LiAuSn2 (P-3m1), Cd_{Li}, 1 in 9
functional: DFT (PBEsol)
substitution energy: 0.73 eV

Pt5NiGe3Si (Amm2), Sb_{Ge} (7-fold site), 1 in 9
functional: DFT-LDA
remark: doubtful: it includes the strain energy of another functional's geometry
substitution energy: 0.70 eV

BaRh2 (Fd-3m), Sr substituting for Ba, 1 in 8
functional: r2SCAN meta-GGA
substitution energy: -0.43 eV

CuCo2S4 (copper cobalt sulfide) (I41/amd), Ga_{Cu}, 1 in 4
functional: DFT (PBEsol)
substitution energy: -0.56 eV

ZnS (zinc sulfide) (Cm), I_{S} (site 4 of 5), 1 in 15
functional: vdW-DF-cx
remark: doubtful: it includes the strain energy of another functional's geometry
substitution energy: 2.63 eV

GeSi3O8 (Cmmm), Nb_{Ge}, 1 in 4
functional: PET-OMat-S+D3(BJ) (machine-learned potential)
substitution energy: -0.61 eV

TaSnS2Se2 (Pm), Cl_{S} (next to 2 Sn and 1 Ta), 1 in 8
functional: r2SCAN+D3(BJ)
remark: doubtful: it includes the strain energy of another functional's geometry
substitution energy: -0.79 eV

ilmenite-type ZnGeO3 (R-3), B substituting for Zn, 1 in 8
functional: PET-OMat-S+D3(BJ) (machine-learned potential)
substitution energy: 0.14 eV